Computed values

ωB97M-V/SMD//B3LYP-D4 predicts that aqueous-phase Si–N bond breaking by H3PO4 in silicon nitride modeled by the SiF3-NHSiH3 cluster (no added explicit waters, c(etchant) = 1 mol dm⁻³, via an associative pathway) (remark: this method missed its lab check; no saddle was found, so a constrained structure stands in for it) has an electronic energy change from the separated reactants to the first transition state (forming the Si-O bond) of -22.2 kJ mol⁻¹.
ωB97M-V/SMD//B3LYP-D4 predicts that In-Sb bond breaking by acid hydrolysis (H3O⁺, aqueous) in the InCl2(H2O)-SbH2 cluster model of InSb (hydrolysis in 1 M etchant with 3 extra explicit solvent waters) (remark: this method missed its lab check; includes the metal's uptake of water; the metal may hold too few waters) has an electronic energy of the first transition state relative to the separated reactants (2 H transfers) of 44.7 kJ/mol and an electronic energy of the second saddle point (In-Sb breaking) relative to the separated-reactant asymptote of -12.3 kJ mol⁻¹.
ωB97M-V/SMD//B3LYP-D4 predicts that the aqueous oxidation of the Ge-Ge bond of Ge(GeH3)2(OH)-GeH3 (a cluster model of germanium) by peracetic acid with HF (3 further explicit waters, etchant at 1 mol/L, its parts already together, multistep oxidation) (remark: this method missed its lab check; no saddle was found, so a constrained structure stands in for it) has an E_elec rel. to isolated reactants (TS1, Ge-O formation/H transfer) of -9.7 kJ mol⁻¹.
ωB97M-V/SMD//B3LYP-D4 predicts that the aqueous cleavage of the Si-Ge bond of SiH2(OH)-GeH3 (a cluster model of SiGe) by F⁻ (3 further explicit waters, etchant at 1 mol/L, associative path) (remark: this method missed its lab check; no saddle was found, so a constrained structure stands in for it) has an electronic energy change from the separated reactants to the first transition state (forming the Si-F bond) of -36.8 kJ mol⁻¹.
ωB97M-V/SMD//B3LYP-D4 gives the cleavage of the Si–O bond in the Ti silicate model cluster Si(OH)3-OTi(OH)3 by aqueous OH⁻ (3 extra explicit H2O, [etchant] = 1 M, associative pathway) (remark: this method missed its lab check; includes the metal's uptake of water; the metal may hold too few waters; forms with a further bridge, which can be much lower, were left out) an E_elec rel. to isolated reactants (TS1, Si-O formation/H transfer) of -83.7 kJ mol⁻¹.
ωB97M-V/SMD//B3LYP-D4 predicts that the reaction of the GaN model cluster Ga(OH)2(H2O)-NHGa(OH)2(H2O) with HF2⁻ and NH4⁺ in water that breaks the Ga–N bond (explicit solvation by 3 extra waters, 1 molar etchant in preassociated form, bond from metal to entering group formed first) (remark: this method missed its lab check; includes the metal's uptake of water; the metal may hold too few waters; forms with a further bridge, which can be much lower, were left out) has an electronic energy change from the separated reactants to the first transition state (forming the Ga-F bond) of -87.9 kJ mol⁻¹.
ωB97M-V/SMD//B3LYP-D4 predicts that the breaking of the Al-O bond by aqueous Cl⁻ in aluminum silicate modeled as the cluster Al(OH)2(H2O)-OSi(OH)3 (3 extra explicit H2O, [etchant] = 1 M, incoming ligand coordinates to the metal first) (remark: this method missed its lab check; includes the metal's uptake of water; the metal may hold too few waters; forms with a further bridge, which can be much lower, were left out) has an E_elec rel. to isolated reactants (TS1, Al-Cl formation/H transfer) of -30.7 kJ mol⁻¹.
ωB97M-V/SMD//B3LYP-D4 predicts that the aqueous oxidation of the Ge-Si bond of Ge(OH)3-SiH3 (a cluster model of SiGe) by H2O2 with HCl (3 further explicit waters, etchant at 1 mol/L, its parts already together, multistep oxidation) (remark: this method missed its lab check; no saddle was found, so a constrained structure stands in for it) has an electronic energy of the first transition state relative to the separated reactants (Si-O forms, Ge-Si breaks and H transfer) of -24.6 kJ/mol and an electronic energy of TS3 (Si-O bond cleavage) relative to the separated reactants of -57.3 kJ mol⁻¹.
ωB97M-V/SMD//B3LYP-D4 gives the oxidative attack of H2O2 on the In–As bond of the In(OH)2(H2O)–AsH2 cluster model of InAs in water (1 extra explicit H2O, 1 M etchant, multistep oxidation) (remark: this method missed its lab check; probably too high, as this functional overestimates saddles with a long O-O bond; includes the metal's uptake of water; the metal may hold too few waters) an electronic energy of the first transition state relative to the separated reactants (As-O forms and O-O breaks) of 84.3 kJ/mol.
ωB97M-V/SMD//B3LYP-D4 predicts that F⁻-mediated scission, with NH4⁺ present, of the Ge-Ge σ bond in Ge(GeH3)3-GeH3 in water (cluster model of germanium) (3 extra explicit H2O, [preassociated etchant] = 1 M, direct route, no adduct) (remark: this method missed its lab check; no saddle was found, so a constrained structure stands in for it) has an electronic energy of the first transition state relative to the separated reactants (Ge-F forms and Ge-Ge breaks) of 98.4 kJ/mol.
ωB97M-V/SMD//B3LYP-D4 predicts that aqueous-phase Si–H bond breaking induced by NH2O⁻ in the SiH(GeH3)2–H cluster representing SiGe (3 extra explicit H2O, [etchant] = 1 M, associative pathway) (remark: this method missed its lab check; no saddle was found, so a constrained structure stands in for it) has an electronic energy change from the separated reactants to the first transition state (forming the Si-O bond) of -19.6 kJ mol⁻¹.
ωB97M-V/SMD//B3LYP-D4 predicts that ClO⁻-mediated Ge–Ge bond oxidation of the Ge model cluster GeH2(OH)–GeH3 in water (stepwise oxidation mechanism, 3 additional explicit waters, etchant concentration 1 mol/L) (remark: this method missed its lab check; no saddle was found, so a constrained structure stands in for it) has an electronic energy change from the separated reactants to the first transition state (forming the Ge-O bond) of -26.2 kJ mol⁻¹.